We ran r²SCAN on a H interstitial (H_i) in PtB (platinum monoboride) (space group R-3m) and found that its binding energy of one added H atom is -0.28 eV, its volume that one added H atom takes up is 5.2 Å³ and its change of the cell's net moment with one H atom added is 0.00 μB.